* tetragonal Mg4Ag5Cd(111) surface in No. 123: r2SCAN electron work function 4.07 eV